First-principles data

HSE06 ΔSCF on r2SCAN+rVV10 geometries run on amorphous SiO2 with 4.1 Si-CH3 groups/nm², C atom (in C7H6O; bonded to H and 2 C; one of 5 alike) of reacted benzaldehyde (turned into C8H9O (with CH3 from the slab, on Si)), at a coverage of 0.69/nm² (remark: not checked against measurements; one small patch, and a learned potential made the glass; other products may be lower) finished: core-level C 1s binding-energy shift (relative to C bonded to H and 2 C in gaseous benzaldehyde, a mean over 5 such atoms) = -1.60 eV
HSE06 on r2SCAN geometries run on InGaZnO4 (amorphous, quench rate = 270 K/ps), Zn atom (neighbours O at 1.91, 1.99 and 2.03 Å; H at 1.70 Å; nearest metal Zn at 2.87 Å; 1.7 Å from the defect) at an O vacancy holding one H (charge -1; as H on metal; the missing O was bonded to 1 In, 1 Ga and 2 Zn; nearest metals Ga at 1.7 Å, Zn at 1.9 Å, In at 2.1 Å, Zn at 2.2 Å and Zn at 3.4 Å) (remark: such values missed their lab check; a learned potential made the glass; metals trap two of the electrons, and in HSE06 such forms are almost never as stable as charge +1) finished: ⁶⁷Zn quadrupolar coupling constant C_Q = 20.7 MHz, electric-field-gradient (EFG) asymmetry η = 0.56
r2SCAN on r2SCAN+rVV10 geometries run on hydroxylated rutile SnO2(110) (OH_t 4.7 nm⁻², OH_br 4.7 nm⁻²), adsorbed product of the step O-H* + TiCl4 → O-TiCl3* + HCl, at a coverage of 0.78/nm² (remark: the product may have lower forms) finished: change in vacuum level on adsorption (after minus before) = 0.94 eV
r2SCAN+rVV10 on rescaled rev-vdW-DF2 geometries run on carbon atom adsorbed on the (10-11) surface of ruthenium, C at its most stable site, 1.5 atoms/nm² (remark: the same calculation in rev-vdW-DF2 missed its lab check on pure metals) finished: adsorption energy E_ads of C referenced to CH4(g) − 2 H2(g) (negative when exothermic) = 0.56 eV
r2SCAN molecular dynamics run on uncovered GaAs(110) substrate, recoil ejection of Ga from the surface, Ga held by 3 Ga-As bonds to the surface, 0.66 Å below the outermost atom, knocked at 25° to the outward normal with a random open azimuth, 6.752 eV recoil, single trajectory, 1.35 nm² slab cell, 0 K finished: backward pull on the Ga atom 13.66 fs into the trajectory = 2.23 eV/Å, backward pull on the Ga atom 27.91 fs into the trajectory = 2.28 eV/Å, backward pull on the Ga atom 44.15 fs into the trajectory = 0.99 eV/Å, backward pull on the Ga atom 61.7 fs into the trajectory = 0.74 eV/Å, backward pull on the Ga atom 80.5 fs into the trajectory = 0.91 eV/Å, backward pull on the Ga atom 104.86 fs into the trajectory = 0.87 eV/Å
BEEF-vdW on rev-vdW-DF2 geometries run on bare Pt(111), ordered monolayer of the phosphonic acid C2H7O3P (R-PO(OH)2 → RPO3H* + ½ H2, R = ethyl), 4.28 molecules per nm², 2 per cell (remark: this kind of calculation missed its lab check; such changes were mostly too negative) finished: work function shift ΔΦ on coating = -1.89 eV
r2SCAN+rVV10 run on porous organosilicate glass (SiCOH) with a CH3:Si ratio of 2:3 (Si27C18O45H54 model), reaction Si-O + H2S → Si-SH + H-O of one molecule with one Si-O bond, at a single typical bond 1.61 Å long, where the attacked silicon has 4 Si–O bonds and the leaving oxygen has 2 O–Si bonds 149° apart, ahead of the molecule's arrival (remark: the glass is a bond-switching model) finished: Bader charge on the attacked Si atom = 3.26 e, q_Bader(leaving O) = -1.65 e
ωB97M-V/SMD//B3LYP-D4 run on the aqueous cleavage of the Si-O bond of SiH2(GeH3)-OH (a cluster model of SiGe) by water (helped by H3PO4), 3 further explicit waters, etchant at 1 mol/L, associative path (remark: this method missed its lab check; in ωB97M-V/SMD it lies below a neighboring minimum, so is no barrier from that side) finished: G(TS1) − G(separated reactants) for Si–O bond formation with H transfer at 25 °C = 48.4 kJ/mol, G(TS2) − G(separated reactants) for Si–O bond breaking with H transfer at 25 °C = 52.3 kJ/mol
rev-vdW-DF2 run on Ni(Me-amd)2 adsorbed on Ni/Si-terminated NiSi(111) precovered with 3.9 I per nm², 1.54 nm² cell, Me-amd: N,N'-dimethylacetamidinate (remark: this method missed its lab check on clean surfaces; the surface itself rearranges; the layer rearranges into a higher form than its reference, and a lower one may exist; an adsorbed state may be short-lived; it may split as it lands) finished: surface binding energy of the adsorbate, E_b (negative if bound) = -3.63 eV, shift in adsorption energy vs. the clean surface (positive if weaker) = 1.24 eV
DFT-r2SCAN run on O vacancy with 2 neighboring O replaced by 2 N, near the a-HfO2/a-In3GaZn2O8 interface, depth in a-In3GaZn2O8 = 0.5 Å, relative to interface 1 (remark: one site in one model; shallow levels aren't counted; involves a charge at which two N have bonded as N2 or its anion; the defect moves or rebonds away from this site) finished: lowest-formation-energy charge state with the Fermi level at the valence band edge of amorphous In3GaZn2O8 = 6 e, stable charge state at the CBM of amorphous In3GaZn2O8 = 5 e
DFT-HSE06 run on Al2O3 on Si(001), added P atom (bonded to 2 Si at 2.23 to 2.24 Å and 1 Al at 2.64 Å; 0.5 Å into the Si from the interface) at a Si dangling bond (backed by two Si and one O) with P in place of the Si (charge -2; 0.5 Å into the Si from the interface) in a stack (remark: one small model of the interface; includes a wider rearrangement of the stack; the defect has rebonded away from its first site) finished: ground-state intrinsic atomic orbital charge q_IAO of P = -0.40 e
B3LYP-D4/C-PCM run on aqueous cleavage of the Si-Si bond of SiH-Si at a corner of a ten-atom cage cut from silicon and capped with H, as on a (111) face (a cluster model of silicon) by HF with H3O⁺, extra explicit H2O: 3, etchant: 1 mol/L, preassociated, pathway: direct, no adduct (remark: this method missed its lab check) finished: ΔG at 25 °C from the lower to the upper of the two points defining the ωB97M-V barrier = 177.1 kJ/mol
DFT-r2SCAN run on In-Zn-O in the amorphous phase (In:Zn at. ratio 1:5), O atom (bonded to 1 In and 3 Zn; 3.23 Å from the defect) at an O vacancy (charge 0; the missing O was bonded to 4 Zn; nearest metals Zn at 1.6 Å, Zn at 1.8 Å, Zn at 1.8 Å, Zn at 2.2 Å and Zn at 2.7 Å) (remark: not checked against measurements; a learned potential made the glass; it may ionize in a larger cell; with the core hole its sign may differ) finished: initial-state O 1s core-level shift (CLS) from the mean O binding energy in the defect-free film = 0.04 eV, O 1s binding energy shift in the initial-state approximation, relative to the same atom without the defect = -0.01 eV
RPBE on rescaled r2SCAN geometries run on Al (aluminum) (Fm-3m, #225), W_Al + N_i defect complex, supercell with 108 lattice sites (remark: not checked against measurements; the interaction reaches far, so further shells and periodic images may matter; may not be converged with the k-mesh) finished: maximum binding energy among the configurations examined (attraction positive) = 0.097 eV
HSE06 on r2SCAN geometries run on amorphous Ga-Zn oxide (Ga:Zn = 1:2), Ga atom (bonded to 4 O; 3.00 Å from the defect) at interstitial H (charge +1; as a hydroxyl; nearest metals Zn at 2.2 Å, Ga at 2.5 Å, Zn at 2.5 Å, Zn at 2.9 Å and Ga at 3.0 Å) (remark: such values missed their lab check; a learned potential made the glass) finished: ⁷¹Ga quadrupolar coupling constant C_Q = -12.8 MHz
optB88-vdW//rev-vdW-DF2 run on HCl* dissociation to Cl* + H* on Si-terminated NbSi2(10-12) at a preadsorbed F density of 13.7 nm⁻², in-plane cell area 1.53 nm² (remark: not checked against measurements; the surface itself rearranges; may include a further rebuilding of the surface) finished: reaction energy for separately adsorbed reactants and products = -0.98 eV
DFT-r2SCAN run on Ni2Si (Pnma), Co2Si-type structure, axes b < a < c, in tension along [100], other stresses relaxed finished: true tensile stress at 1% strain = 1.42 GPa, true tensile stress at 2.5% strain = 3.13 GPa, true tensile stress at 3.8% strain = 3.92 GPa, true tensile stress at 4.4% strain = 4.22 GPa, true tensile stress at 5% strain = 4.47 GPa, true tensile stress at 6.2% strain = 4.66 GPa
r2SCAN molecular dynamics run on AlF3 (aluminum fluoride), F primary knock-on atom (PKA), 176-atom α-AlF3 supercell at 0 K, 2-fold Al-coordinated recoil atom, kicked ≈3° from a bond, back away from the neighbour, 29° to the nearest bond, 57° off the c axis, b = 0.8 Å for the F atom 5.0 Å ahead, one trajectory, T_recoil = 39.1 eV finished: E_kin of the PKA at 30.71 fs = 0.52 eV, E_kin of the PKA at 46.53 fs = 0.06 eV, E_kin of the PKA at 67.36 fs = 1.24 eV, E_kin of the PKA at 102.41 fs = 0.47 eV, E_kin of the PKA at 153.81 fs = 0.09 eV, E_kin of the PKA at 227.25 fs = 0.02 eV
DFT-PBEsol run on lattice diffusion of Ti in fcc Ir (remark: the same calculation in r2SCAN missed its lab check) finished: diffusion barrier of the Ti_IrV_Ir pair = 2.97 eV
r2SCAN-D4/SMD//B3LYP-D4 with no outer waters run on aqueous conversion of [Ce(C3H6NO3)(H2O)6]²⁺ (capped square antiprismatic, doublet, ligand bound by 1 alcohol OH, 1 amine N and 1 carboxyl O, protonated at coordinated alcohol O) to [Ce(C3H6NO3)(H2O)7]²⁺ (tricapped trigonal prismatic, doublet, ligand bound by 1 amine N and 1 carboxyl O, protonated at alcohol O), balanced by liquid water; ligand, in any protonation state: L-serinate (remark: not checked against measurements; Ce's f orbital was held fixed, which can move it by several kJ/mol) finished: standard Gibbs energy change at 25 °C = 20.1 kJ/mol
r2SCAN+rVV10 run on single Bi adatom on one-layer WSe2 finished: shortest adatom–Se bond length at the saddle point of the hop with the lowest activation energy = 3.63 Å, perpendicular height at the transition state for the most favourable hop, referenced to the clean surface's highest atom = 3.23 Å, Bader charge at the saddle point of the lowest-barrier hop = 0.07 e, magnitude of the adatom's Hirshfeld spin moment at the transition state of the lowest-barrier hop = 2.69 μ_B
r2SCAN on HSE06 geometries run on baddeleyite-type hafnium oxide, Zr on the Hf site adjacent to H at an interstitial site (Zr_Hf–H_i), charge 0, spin 1/2, about C1 symmetry, nucleus: Hf with 7 O at 2.04 to 2.26 Å, 5.67 Å from the atom with the most spin (remark: hardly checked against measurements for such a metal; this charge is never the stable one; the isotropic part lacks core polarization) finished: isotropic hyperfine coupling constant of ¹⁷⁷Hf = 8.88 MHz, axial part (A∥ − A_iso)/2 of the ¹⁷⁷Hf hyperfine tensor = -0.23 MHz
RPBE//rev-vdW-DF2 run on reaction Si2H6* → 2 SiH3* on Si-terminated tetragonal MoSi2(112) precovered with 1.8 C6H6 per nm², in-plane cell area 1.65 nm² (remark: not checked against measurements; an adsorbed state may be short-lived) finished: reaction energy for separately adsorbed reactants and products = -0.75 eV
DFT-r2SCAN run on In-Zn-O in the amorphous phase (In:Zn at. ratio 5:1), O atom (bonded to 2 In and 2 Zn at 1.97 to 2.18 Å), quenched sample no. 5, free of defects (remark: such values missed their lab check; a learned potential made the glass; the sign means little, as η is near 1) finished: C_Q(¹⁷O) = -1.46 MHz, electric-field-gradient (EFG) asymmetry η = 0.91
DFT-HSE06 run on an Al vacancy near the interface of SiO2 on the polar faces of Al0.25Ga0.75N, 3.9 Å into the Al0.25Ga0.75N from interface 2, the N face, (000-1), of Al0.25Ga0.75N against SiO2, at a site bonded to 4 N (remark: one site in one model) finished: net magnetic moment (spin only) in charge state -2 = 1 μ_B, shortest N–N internuclear distance across the vacancy with defect charge q = -2 = 3.49 Å, largest atomic Hirshfeld spin population, on N, charge state -2 = 0.75 μ_B
PW6B95-D3(BJ)//ωB97X-D3(BJ) run on gas-phase formation of WO2(NH2)2 and HCl from WO2(NH2)Cl and NH3 by protonolysis (remark: the same calculation in ωB97M-V missed its lab check on activation energies) finished: singlet TS enthalpy relative to isolated reactants (T = 298 K) = 57.8 kJ/mol
DFT-HSE06 run on O vacancy with added 2 Cl near the interface of SiO2 on Si(001) (model 2), in the silicon, 0.8 Å away from interface 1 (remark: one site in one model; the passivant doesn't stay bonded at the defect) finished: net magnetic moment (spin only) in charge state -2 = 0.00 μ_B
DFT-PBEsol run on cation-anion co-doped ZrO2 (La on 6.25% of metal sites, F on 3.12% of anion sites) in the antipolar orthorhombic Pbca phase, unstressed, disorder represented by a single Zr30La2O62F2 quasirandom cell (remark: not checked against measurements) finished: relative energy with respect to the ferroelectric Pca2_1 phase = -5.5 meV per formula unit
DFT-r2SCAN run on InGaZnO4 (R3m) with Ce on 11.1% of the In sites (1.4×10²¹ cm⁻³), crystal with Ga and Zn in separate layers, periodic array of neutral dopants, at the undoped r2SCAN lattice, no spin-orbit coupling (remark: not checked against measurements; dopant states pin the Fermi level, so the carrier count is an estimate) finished: mean energy of the lowest majority-spin Ce f level in the conduction band (above the valence band edge) = 2.62 eV, bottom of the lowest majority-spin Ce f level in the conduction band (above the valence band edge) = 2.59 eV, top of the lowest majority-spin Ce f level in the conduction band (above the valence band edge) = 2.69 eV, filling of the lowest majority-spin Ce f level in the conduction band = 74 %, share on Ce of the lowest majority-spin Ce f level in the conduction band = 93 %
LAK on r2SCAN geometries run on In-Ga-Zn oxide (amorphous, 1:3:6 metal atomic ratio), O atom (bonded to 2 Ga and 2 Zn; 3.00 Å from the defect) at an O vacancy holding one H (charge -1; as H on metal; the missing O was bonded to 1 In, 1 Ga and 2 Zn; nearest metals Zn at 1.9 Å, Zn at 2.0 Å, Ga at 2.0 Å, In at 2.2 Å and Zn at 2.8 Å) (remark: such values missed their lab check; a learned potential made the glass; it may ionize in a larger cell; metals trap two of the electrons, and in HSE06 such forms are almost never as stable as charge +1) finished: C_Q(¹⁷O) = 3.68 MHz
DFT-r2SCAN run on Al3Ni (Pnma, #62), O at an interstitial site adjacent to a Ni vacancy (O_i–V_Ni) finished: Ω_rel (supercell size: 192 sites) = 3.1 Å³, separation between the defect atom and its nearest Al neighbour = 1.82 Å, offset of the O atom from the centre of the vacant lattice site = 2.16 Å
HSE06 ΔSCF on r2SCAN+rVV10 geometries run on hydroxylated monoclinic ZrO2 (-111) facet with 4.5 μ-OH groups per nm², C atom (bonded to H and 2 C; one of 4 alike) of intact adsorbed MgCp2, at a coverage of 0.75/nm² (remark: not checked against measurements; partly dissociated, with a bond stretched by over 18%; a bond of the surface opens) finished: C 1s CLS (zero at C attached to H, 2 C and Mg in gas-phase Mg(Cp)2) = -2.10 eV